Q: What does r²SCAN + SOC give for Zn₂Si₂SbAs₃ in C2 (remark: The undoped crystal's own electrons and holes change the coefficient by 10 μV/K or more up to 10¹⁸ per cm³ at 900 K, and the second set's often at heavier doping and lower temperature too. Those values hang on the gap, and on giving electrons and holes the same relaxation time. r2SCAN usually makes a gap too narrow. HSE06 gives these bands a gap of 1.29 eV)?
A: The undoped conductivity over relaxation time (best conducting, 600 K) is 0.00028 ×10¹⁸ per Ω m s, the undoped conductivity over relaxation time (best conducting, 900 K) is 0.014 ×10¹⁸ per Ω m s, the undoped conductivity over relaxation time (second, 600 K) is 0.00028 ×10¹⁸ per Ω m s, the undoped conductivity over relaxation time (second, 900 K) is 0.014 ×10¹⁸ per Ω m s, the undoped conductivity over relaxation time (third, 600 K) is 0.00025 ×10¹⁸ per Ω m s and the undoped conductivity over relaxation time (third, 900 K) is 0.012 ×10¹⁸ per Ω m s.

Q: What does r²SCAN + SOC give for PtSi₃As₂ in P1 (remark: The undoped crystal's own electrons and holes change the coefficient by 10 μV/K or more up to 10¹⁸ per cm³ at 600 K and up to 10¹⁹ at 900 K, and the second set's often at heavier doping and lower temperature too. Those values, of which some even have their sign reversed, hang on the gap, and on giving electrons and holes the same relaxation time. r2SCAN usually makes a gap too narrow. HSE06 gives these bands a gap of 0.76 eV)?
A: The undoped conductivity over relaxation time (300 K) is 9.7e-05 ×10¹⁸ per Ω m s, the undoped conductivity over relaxation time (600 K) is 0.047 ×10¹⁸ per Ω m s and the undoped conductivity over relaxation time (900 K) is 0.52 ×10¹⁸ per Ω m s.

Task: estimate the r²SCAN + SOC result for Ba₇PdB₆O₁₈ in R-3 (remark: The holes are so heavy that they may hop rather than move in bands, which the calculation assumes).
Answer: undoped conductivity over relaxation time (900 K) 2.2e-05 ×10¹⁸ per Ω m s

Task: estimate the r²SCAN + SOC result for PdSnS in Pca21 (remark: The undoped crystal's own electrons and holes change the coefficient by 10 μV/K or more up to 10¹⁹ per cm³ at 300 K, up to 10²⁰ at 600 K and up to 10²⁰ at 900 K, and the second set's often at heavier doping and lower temperature too. Those values, of which some even have their sign reversed, hang on the gap, and on giving electrons and holes the same relaxation time. r2SCAN usually makes a gap too narrow. HSE06 gives these bands a gap of 0.33 eV).
Answer: undoped conductivity over relaxation time (a, 300 K) 0.11 ×10¹⁸ per Ω m s, undoped conductivity over relaxation time (a, 600 K) 1.6 ×10¹⁸ per Ω m s, undoped conductivity over relaxation time (a, 900 K) 5.1 ×10¹⁸ per Ω m s, undoped conductivity over relaxation time (b, 300 K) 0.13 ×10¹⁸ per Ω m s, undoped conductivity over relaxation time (b, 600 K) 2.1 ×10¹⁸ per Ω m s and undoped conductivity over relaxation time (b, 900 K) 7.1 ×10¹⁸ per Ω m s

Q: What does r²SCAN + SOC give for VBaN₂ in Cmce (remark: The undoped crystal's own electrons and holes change the coefficient by 10 μV/K or more up to 10¹⁸ per cm³ at 300 K, up to 10²⁰ at 600 K and up to 10²¹ at 900 K, and the second set's often at heavier doping and lower temperature too. Those values, of which some even have their sign reversed, hang on the gap, and on giving electrons and holes the same relaxation time. r2SCAN usually makes a gap too narrow)?
A: The undoped conductivity over relaxation time (a, 300 K) is 0.011 ×10¹⁸ per Ω m s, the undoped conductivity over relaxation time (a, 600 K) is 0.64 ×10¹⁸ per Ω m s, the undoped conductivity over relaxation time (a, 900 K) is 3.1 ×10¹⁸ per Ω m s, the undoped conductivity over relaxation time (b, 300 K) is 0.0065 ×10¹⁸ per Ω m s, the undoped conductivity over relaxation time (b, 600 K) is 0.35 ×10¹⁸ per Ω m s and the undoped conductivity over relaxation time (b, 900 K) is 1.3 ×10¹⁸ per Ω m s.

Task: estimate the HSE06 + SOC result for PdK₂Se₂ in Immm.
Answer: undoped conductivity over relaxation time (a, 900 K) 0.0013 ×10¹⁸ per Ω m s, undoped conductivity over relaxation time (b, 900 K) 0.0016 ×10¹⁸ per Ω m s and undoped conductivity over relaxation time (c, 900 K) 1.7e-05 ×10¹⁸ per Ω m s

Task: estimate the r²SCAN + SOC result for BaYCuTe3 in Cmcm (remark: The undoped crystal's own electrons and holes change the coefficient by 10 μV/K or more up to 10¹⁸ per cm³ at 600 K and up to 10¹⁹ at 900 K, and the second set's often at heavier doping and lower temperature too. Those values hang on the gap, and on giving electrons and holes the same relaxation time. r2SCAN usually makes a gap too narrow. HSE06 gives these bands a gap of 0.90 eV).
Answer: undoped conductivity over relaxation time (a, 300 K) 2e-05 ×10¹⁸ per Ω m s, undoped conductivity over relaxation time (a, 600 K) 0.016 ×10¹⁸ per Ω m s, undoped conductivity over relaxation time (a, 900 K) 0.20 ×10¹⁸ per Ω m s, undoped conductivity over relaxation time (b, 300 K) 7.2e-06 ×10¹⁸ per Ω m s, undoped conductivity over relaxation time (b, 600 K) 0.0066 ×10¹⁸ per Ω m s and undoped conductivity over relaxation time (b, 900 K) 0.086 ×10¹⁸ per Ω m s

Task: estimate the r²SCAN + SOC result for Ca₅P₃F in P6₃/mcm.
Answer: undoped conductivity over relaxation time (600 K) 0.00050 ×10¹⁸ per Ω m s and undoped conductivity over relaxation time (900 K) 0.022 ×10¹⁸ per Ω m s

Task: estimate the r²SCAN + SOC result for Cu2HgSnTeSe3 in Cm (remark: The undoped crystal's own electrons and holes change the coefficient by 10 μV/K or more up to 10²⁰ per cm³ at 300 K, up to 10²⁰ at 600 K and up to 10²⁰ at 900 K, and the second set's often at heavier doping and lower temperature too. Those values, of which some even have their sign reversed, hang on the overlap, and on giving electrons and holes the same relaxation time. r2SCAN can close a real gap).
Answer: undoped conductivity over relaxation time (best conducting, 300 K) 2.9 ×10¹⁸ per Ω m s, undoped conductivity over relaxation time (best conducting, 600 K) 5.6 ×10¹⁸ per Ω m s, undoped conductivity over relaxation time (best conducting, 900 K) 9.4 ×10¹⁸ per Ω m s, undoped conductivity over relaxation time (second, 300 K) 2.5 ×10¹⁸ per Ω m s, undoped conductivity over relaxation time (second, 600 K) 4.7 ×10¹⁸ per Ω m s and undoped conductivity over relaxation time (second, 900 K) 7.9 ×10¹⁸ per Ω m s

Q: What does r²SCAN + SOC give for BeSiAsP in I2₁2₁2₁?
A: The undoped conductivity over relaxation time (a, 600 K) is 8.6e-05 ×10¹⁸ per Ω m s, the undoped conductivity over relaxation time (a, 900 K) is 0.0066 ×10¹⁸ per Ω m s, the undoped conductivity over relaxation time (b, 600 K) is 7.9e-05 ×10¹⁸ per Ω m s, the undoped conductivity over relaxation time (b, 900 K) is 0.0062 ×10¹⁸ per Ω m s, the undoped conductivity over relaxation time (c, 600 K) is 0.00012 ×10¹⁸ per Ω m s and the undoped conductivity over relaxation time (c, 900 K) is 0.0086 ×10¹⁸ per Ω m s.

Task: estimate the r²SCAN + SOC result for SnGe₇Te₈ in R3m (remark: The undoped crystal's own electrons and holes change the coefficient by 10 μV/K or more up to 10¹⁸ per cm³ at 600 K and up to 10¹⁹ at 900 K, and the second set's often at heavier doping and lower temperature too. Those values hang on the gap, and on giving electrons and holes the same relaxation time. r2SCAN usually makes a gap too narrow. HSE06 gives these bands a gap of 0.53 eV).
Answer: undoped conductivity over relaxation time (a, 300 K) 0.0010 ×10¹⁸ per Ω m s, undoped conductivity over relaxation time (a, 600 K) 0.17 ×10¹⁸ per Ω m s, undoped conductivity over relaxation time (a, 900 K) 1.4 ×10¹⁸ per Ω m s, undoped conductivity over relaxation time (c, 300 K) 0.0021 ×10¹⁸ per Ω m s, undoped conductivity over relaxation time (c, 600 K) 0.23 ×10¹⁸ per Ω m s and undoped conductivity over relaxation time (c, 900 K) 1.4 ×10¹⁸ per Ω m s

Q: What does HSE06 + SOC give for BiTeS in C2/m?
A: The undoped conductivity over relaxation time (best conducting, 300 K) is 13 ×10¹⁸ per Ω m s, the undoped conductivity over relaxation time (best conducting, 600 K) is 23 ×10¹⁸ per Ω m s, the undoped conductivity over relaxation time (best conducting, 900 K) is 39 ×10¹⁸ per Ω m s, the undoped conductivity over relaxation time (second, 300 K) is 4.2 ×10¹⁸ per Ω m s, the undoped conductivity over relaxation time (second, 600 K) is 6.7 ×10¹⁸ per Ω m s and the undoped conductivity over relaxation time (second, 900 K) is 9.7 ×10¹⁸ per Ω m s.